Calculated properties

formula  space group  method  remark  result
trigonal K$_3$Ta$_2$BiO$_9$  P-3m1  SCAN  doubtful: it includes the strain energy of another functional's geometry  energy of formation -2.4 eV/atom
trigonal HfSn$_2$SSe$_5$  P3m1  r²SCAN+rVV10  without LO-TO splitting  top optical phonon 322 cm-1